r2SCAN gives Ti2MoAl (space group Fm-3m) a plasma energy of 3.55 eV, a root-mean-square Fermi velocity of 3.13 ×10⁵ m/s and an electrical resistivity times electron MFP of 13.0 ×10⁻¹⁶ Ω m².

r2SCAN predicts that La6ScMg5 (space group Cmmm) has a plasma energy of 2.38 eV, a root-mean-square Fermi velocity of 2.57 ×10⁵ m/s, an electrical resistivity times electron MFP of 23.9 ×10⁻¹⁶ Ω m², a lowest Drude plasma frequency of 2.34 eV, a maximum plasma frequency of 2.41 eV and a ρ × λ (best axis) of 23.0 ×10⁻¹⁶ Ω m².

r2SCAN predicts that Y4Mg3Rh (space group P4/mmm) has a plasma energy of 3.34 eV, a root-mean-square Fermi velocity of 3.68 ×10⁵ m/s, an electrical resistivity times electron MFP of 17.5 ×10⁻¹⁶ Ω m², a lowest Drude plasma frequency of 2.79 eV, a maximum plasma frequency of 3.59 eV and a ρ × λ (best axis) of 15.6 ×10⁻¹⁶ Ω m².

r2SCAN predicts that Ti5VC5 (space group C2/m) has a plasma energy of 3.21 eV, a root-mean-square Fermi velocity of 3.40 ×10⁵ m/s, an electrical resistivity times electron MFP of 17.3 ×10⁻¹⁶ Ω m², a lowest Drude plasma frequency of 3.18 eV, a maximum plasma frequency of 3.26 eV and a ρ × λ (best axis) of 16.7 ×10⁻¹⁶ Ω m².

r2SCAN+rVV10 predicts that Pt3RhTe8 (space group C2/m) has a plasma energy of 3.61 eV, a root-mean-square Fermi velocity of 8.16 ×10⁵ m/s, an electrical resistivity times electron MFP of 33.4 ×10⁻¹⁶ Ω m², a lowest Drude plasma frequency of 2.96 eV, a maximum plasma frequency of 3.90 eV and a ρ × λ (best axis) of 29.1 ×10⁻¹⁶ Ω m².

r2SCAN predicts that Pd4Au2Al (space group P1) has a plasma energy of 4.55 eV, a root-mean-square Fermi velocity of 6.05 ×10⁵ m/s, an electrical resistivity times electron MFP of 15.3 ×10⁻¹⁶ Ω m², a lowest Drude plasma frequency of 4.15 eV, a maximum plasma frequency of 4.80 eV and a ρ × λ (best axis) of 13.9 ×10⁻¹⁶ Ω m².

r2SCAN predicts that Hf6Ni2N (space group C2/m) has a plasma energy of 2.68 eV, a root-mean-square Fermi velocity of 2.55 ×10⁵ m/s, an electrical resistivity times electron MFP of 19.6 ×10⁻¹⁶ Ω m², a lowest Drude plasma frequency of 1.86 eV, a maximum plasma frequency of 3.54 eV and a ρ × λ (best axis) of 12.2 ×10⁻¹⁶ Ω m².

r2SCAN predicts that Ba3Ag2Zn (space group P4/mmm) has a plasma energy of 3.70 eV, a root-mean-square Fermi velocity of 4.42 ×10⁵ m/s, an electrical resistivity times electron MFP of 17.1 ×10⁻¹⁶ Ω m², a lowest Drude plasma frequency of 3.56 eV, a maximum plasma frequency of 3.77 eV and a ρ × λ (best axis) of 15.3 ×10⁻¹⁶ Ω m².

r2SCAN predicts that LaFe2Ga3 (space group Cmcm) has a plasma energy of 2.22 eV, a root-mean-square Fermi velocity of 2.66 ×10⁵ m/s, an electrical resistivity times electron MFP of 28.3 ×10⁻¹⁶ Ω m², a lowest Drude plasma frequency of 2.11 eV, a maximum plasma frequency of 2.35 eV and a ρ × λ (best axis) of 24.5 ×10⁻¹⁶ Ω m².

r2SCAN gives MnRh5S (space group P4/mmm) a plasma energy of 4.57 eV, a root-mean-square Fermi velocity of 3.88 ×10⁵ m/s, an electrical resistivity times electron MFP of 10.3 ×10⁻¹⁶ Ω m², a lowest Drude plasma frequency of 4.50 eV, a maximum plasma frequency of 4.60 eV and a ρ × λ (best axis) of 10.2 ×10⁻¹⁶ Ω m².

r2SCAN gives In2Ga7Sn (space group Cmmm) a plasma energy of 6.96 eV, a root-mean-square Fermi velocity of 10.2 ×10⁵ m/s, an electrical resistivity times electron MFP of 11.0 ×10⁻¹⁶ Ω m², a lowest Drude plasma frequency of 5.88 eV, a maximum plasma frequency of 8.09 eV and a ρ × λ (best axis) of 8.58 ×10⁻¹⁶ Ω m².

r2SCAN predicts that MgInSn2 (space group P4/mmm) has a plasma energy of 8.36 eV, a root-mean-square Fermi velocity of 12.9 ×10⁵ m/s, an electrical resistivity times electron MFP of 9.63 ×10⁻¹⁶ Ω m², a lowest Drude plasma frequency of 7.57 eV, a maximum plasma frequency of 8.73 eV and a ρ × λ (best axis) of 9.06 ×10⁻¹⁶ Ω m².

r2SCAN gives Hf5AuSb3 (space group P63/mcm) a plasma energy of 2.96 eV, a root-mean-square Fermi velocity of 4.37 ×10⁵ m/s, an electrical resistivity times electron MFP of 26.2 ×10⁻¹⁶ Ω m², a lowest Drude plasma frequency of 2.42 eV, a maximum plasma frequency of 3.82 eV and a ρ × λ (best axis) of 17.4 ×10⁻¹⁶ Ω m².

r2SCAN gives La6IrPd5 (space group Immm) a plasma energy of 4.37 eV, a root-mean-square Fermi velocity of 5.03 ×10⁵ m/s, an electrical resistivity times electron MFP of 13.8 ×10⁻¹⁶ Ω m², a lowest Drude plasma frequency of 4.04 eV, a maximum plasma frequency of 4.61 eV and a ρ × λ (best axis) of 12.5 ×10⁻¹⁶ Ω m².

r2SCAN gives Ca12MgPd5 (space group Immm) a plasma energy of 2.70 eV, a root-mean-square Fermi velocity of 3.52 ×10⁵ m/s, an electrical resistivity times electron MFP of 25.6 ×10⁻¹⁶ Ω m², a lowest Drude plasma frequency of 2.64 eV, a maximum plasma frequency of 2.80 eV and a ρ × λ (best axis) of 24.0 ×10⁻¹⁶ Ω m².

r2SCAN gives RuCu4Zn5 (space group Pmmm) a plasma energy of 5.68 eV, a root-mean-square Fermi velocity of 8.09 ×10⁵ m/s, an electrical resistivity times electron MFP of 13.4 ×10⁻¹⁶ Ω m², a lowest Drude plasma frequency of 4.40 eV, a maximum plasma frequency of 6.67 eV and a ρ × λ (best axis) of 10.1 ×10⁻¹⁶ Ω m².